Simulation summary

When Th2Pt4InSn (space group #164) is calculated with DFT (r2SCAN), the bulk modulus is 148 GPa.
We ran DFT (r2SCAN) on SrErNiH5 (space group #11) and found that its bulk modulus is 61 GPa.
Measurements on MnS (alabandite, Fm-3m) find a bulk modulus of 72 GPa (powder, isothermal, static compression). We ran r2SCAN+rVV10 on gamma-MnS and found that its bulk modulus is 62 GPa.
We ran DFT (r2SCAN) on KCdAlTe3 (space group C2/c) and found that its bulk modulus is 23 GPa.